In the lab, NiAl3 (Pnma) shows a density of 3.957 g/cm³ (X-ray). NiAl3 (#62) was studied in DFT (PBEsol), where its density equals 4.04 g/cm³, its energy above competing phases equals -19 meV/atom and its states at Fermi level equals 0.28 per eV per atom.